Computed values

PBEsol gives random substitution of ruthenium by platinum in RuAl in Pm-3m (concentration 6% on the ruthenium sublattice, 2.8 per 100 sites overall) a shortest distance from Pt to the nearest Pt of 2.97 Å, a shortest distance from Pt to the nearest Ru of 2.93 Å, a shortest distance from Pt to the nearest Al of 2.58 Å, a shortest distance from Ru to the nearest Ru of 2.95 Å, a shortest distance from Ru to the nearest Al of 2.54 Å and a shortest distance from Al to the nearest Al of 2.88 Å.